Computed values

formula, functional, result
oxygen on a monolayer of Re on Ru on Re(0001) at +2% strain, HSE06 (our DFT code), adsorption energy E_ads of O at 1/4 monolayer -3.96 eV; differential Ead of O (θ from 1/4 to 1/2 ML) -3.70 eV; differential adsorption energy of oxygen on going from 1/2 to 1 monolayer -3.26 eV; work-function change Δφ at 1/4 monolayer 0.14 eV
Σ9(221) grain boundary in Cu with substitutional S at the tight site, "LDA (Quantum ESPRESSO, on a learned potential's structure)", ΔE_seg per defect -0.531 eV
"a-Ti₀.₅₀Si₀.₅₀/Si (contact sample 7, dopant: In_Si, plane 3, site 3, NN: 4 Si)", HSE06+SOC, segregation energy ΔE_seg vs. bulk -1.29 eV; electron barrier height shift 0.317 eV
"W Σ17(530) GB with interstitial F (site 1), interstitial S (site 3) and a tight-site vacancy", PET-MAD (a learned potential), ΔE_seg per defect -3.27 eV; grain boundary excess energy -1.16 J/m^2; excess volume per unit grain boundary area 1.36 angstrom
"As jump along Ge-O-Si(IV), with Ge substituted for Si(III), across Si-O-Si linkage no. 25 (142°) in model A of the Si(111)–SiO₂ interface at a strain of -5.0%", PET-MAD (a learned potential), ΔEf referenced to the same atom in the Si crystal 2.62 eV; net energy change on hopping 1.27 eV
the insertion of BCl into H3SiH2Si-Cl, MP2 (Psi4), BE of the complex 7.62 kJ/mol; activation barrier for insertion 12.53 kJ/mol; energy change of the reaction -260.29 kJ/mol
Σ5 coincidence-site-lattice (100) twist boundary in molybdenum, "LDA (CP2K, on a learned potential's structure)", resistance-area product 1.202 fΩ m²
"Si diffusion step along Si(0)-Si(II)-O at the Si(001)-SiO₂ boundary (structure A, entry 3, 2.40 Å Si-Si bond, 126° Si-O-Si angle)", PET-MAD (a learned potential), net energy change on hopping -0.514 eV; migration energy barrier 0.121 eV
"Ga for Si in the film (site 1, with 2 Ge and 2 Si as neighbours) at a contact of amorphous Ti0.50(Si,Ge)0.50 on Si0.5Ge0.5, sample 11", r2SCAN, change in volume relative to the undoped structure 3.14 Å^3; energy left over after taking out the dopant atom -5e-05 eV; unrecovered volume change after removing the dopant (magnitude) 0.24 Å^3
O adsorbed on monolayer Fe on Cu(111) under -1.5% strain, r2SCAN (VASP), adsorption energy E_ads of O at 1/4 monolayer -3.29 eV; differential Ead of O (θ from 1/4 to 1/2 ML) -2.43 eV; differential adsorption energy of oxygen on going from 1/2 to 1 monolayer -1.56 eV; frequency of the oxygen vibration normal to the surface at 1/4 ML coverage 527 cm-1
S hopping along O-Si⁴⁺-O in amorphous SiO2 with an oxygen vacancy (around 128: Si-O-Si 166° and 131°), "HSE06 (VASP, on relaxed structures)", net energy change on hopping -0.275 eV; migration energy barrier 2.11 eV
"P-doped a-Ti₀.₅₀Si₀.₅₀/Si contact (sample 8, dopant on Si site 13 in the film, coordination 6 Ti + 1 Si)", r2SCAN, change in volume relative to the undoped structure -0.567 Å^3; energy left over after taking out the dopant atom 0.00025 eV; unrecovered volume change after removing the dopant (magnitude) 0.034 Å^3